DFT results

amorphous HfO2 surface with an OH density of 6.7 nm⁻², reaction O-[C3H9Si]* + HfCpCl3 → O-Hf(C5H5)Cl2* + [C3H9Si]Cl (HfCpCl3 = trichloro(cyclopentadienyl)hafnium) at a full inhibitor layer of (dimethylamino)trimethylsilane (bound by SiMe3(NMe2) + H* → SiC3H9* + C2H7N; 2.5 per nm²), cell footprint 1.19 nm² by ωB97M-V//r2SCAN+rVV10 (remark: not checked against measurements; one patch of a glass that a learned potential made) → transition-state level, with the zero of energy at the separated reactants 1.38 eV, Ea from the adsorbed state 2.26 eV, final-state energy with products adsorbed, relative to reactants at infinite separation -0.63 eV, energy of the separated products relative to the separated reactants 0.01 eV
pristine Ru(0001), reaction [C2H3O2]* + CoCp2 → C5H5* + [C2H3O2]Co(C5H5)* (CoCp2 = bis(cyclopentadienyl)cobalt) at a full inhibitor layer of acetic acid (bound by AcOH → C2H3O2* + ½ H2; 7.6 per nm²), cell footprint 1.57 nm² by optB88-vdW//r2SCAN+rVV10 (remark: not checked against measurements; from a constrained structure, not a true saddle) → transition-state level, with the zero of energy at the separated reactants 4.94 eV, Ea from the adsorbed state 5.39 eV
amorphous SiO2 with 4.1 OH per nm², reaction [C6H5O]* + MoO2Cl2 → Cl* + [C6H5O]MoO2Cl at a full inhibitor layer of phenol (bound by phenol + OH* → C6H5O* + H2O; 4.1 per nm²), less one molecule per cell,, 1.45 nm² cell by optB88-vdW//r2SCAN+rVV10 (remark: not checked against measurements; one patch of a glass that a learned potential made; the slab has a lower form) → transition-state level, with the zero of energy at the separated reactants 1.22 eV, Ea from the adsorbed state 1.87 eV, final-state energy with products adsorbed, relative to reactants at infinite separation 0.25 eV, energy of the separated products relative to the separated reactants 0.93 eV
pristine W(110), reaction C3H7O* + H2O → iPrOH + OH* at a full inhibitor layer of isopropanol (bound by iPrOH → C3H7O* + ½ H2; 4.0 per nm²), cell footprint 1.48 nm² by rev-vdW-DF2//r2SCAN+rVV10 (remark: r2SCAN+rVV10 missed its lab check on layers' densities and losses; the top comes before the co-reactant splits) → transition-state level, with the zero of energy at the separated reactants -0.22 eV